{"formula": "Ruddlesden-Popper Sr2TiO4", "case": "(001) film at -0.5% biaxial strain, space group I4/mmm, the ideal Ruddlesden-Popper cell's axes a ≤ b", "xc": "PBEsol on r²SCAN+rVV10 geometries", "remark": "this method missed its lab check", "high-frequency dielectric constant along a": 5.15, "electronic dielectric constant ε∞ along b": 5.15, "optical permittivity ε∞ along c": 4.81}
{"formula": "RP-structured Ba2ZrO4", "case": "(001) film at -2% biaxial strain, space group Cmce, the ideal Ruddlesden-Popper cell's axes a ≤ b", "xc": "DFT (LDA)", "remark": "the same calculation in PBEsol on the r2SCAN+rVV10 structure missed its lab check", "high-frequency dielectric constant along a": 4.56, "electronic dielectric constant ε∞ along b": 4.56, "optical permittivity ε∞ along c": 4.64}
{"formula": "rutile-type TiO2", "case": "coherent (001) epilayer on MoO2, I-4 symmetry, axes referred to the ideal rutile cell, a ≤ b", "xc": "PBEsol on r²SCAN+rVV10 geometries", "remark": "this method missed its lab check", "high-frequency dielectric constant along a": 5.85, "electronic dielectric constant ε∞ along b": 5.85, "optical permittivity ε∞ along c": 7.91}
{"formula": "rutile TiO2 with 4 Ga for Ti and 4 Sb for Ti in 8 formula units", "case": "lowest arrangement found, stress-free, space group P-421m, the ideal rutile cell's axes a ≤ b", "xc": "DFT-PBEsol", "remark": "the same calculation in PBEsol on the r2SCAN+rVV10 structure missed its lab check; the gap is narrow, which makes responses unsure", "high-frequency dielectric constant along a": 4.59, "electronic dielectric constant ε∞ along b": 4.59, "optical permittivity ε∞ along c": 4.89}
{"formula": "anatase cell of 16 TiO2 units with 2 of its O sites occupied by N and 1 left vacant", "case": "most stable configuration found, fully relaxed, Pm symmetry, ideal anatase axes, a ≤ b", "xc": "DFT (LDA)", "remark": "the same calculation in PBEsol on the r2SCAN+rVV10 structure missed its lab check", "high-frequency dielectric constant along a": 6.70, "electronic dielectric constant ε∞ along b": 6.79, "optical permittivity ε∞ along c": 6.36}
{"formula": "anatase TiO2 with 1 Sr for Ti and 2 F for O in 8 formula units", "case": "lowest arrangement found, stress-free, space group P-42m, the ideal anatase cell's axes a ≤ b", "xc": "PBEsol on r²SCAN+rVV10 geometries", "remark": "this method missed its lab check", "high-frequency dielectric constant along a": 5.54, "electronic dielectric constant ε∞ along b": 5.54, "optical permittivity ε∞ along c": 5.27}
{"formula": "Hf-substituted perovskite SrTiO3 (1 Hf on Ti sites per 4 formula units)", "case": "stress-free, space group P1, pseudocubic axes a ≤ b ≤ c", "xc": "PBEsol on r²SCAN+rVV10 geometries", "remark": "this method missed its lab check; its symmetry isn't settled", "high-frequency dielectric constant along a": 5.65, "electronic dielectric constant ε∞ along b": 5.65, "optical permittivity ε∞ along c": 5.50}
{"formula": "rutile-type TiO2", "case": "pseudomorphic (101) film on WO2, P1 symmetry, referred to the ideal rutile axes", "xc": "DFT (LDA)", "remark": "the same calculation in PBEsol on the r2SCAN+rVV10 structure missed its lab check", "high-frequency dielectric constant along a": 6.20, "electronic dielectric constant ε∞ along b": 6.51, "optical permittivity ε∞ along c": 8.40}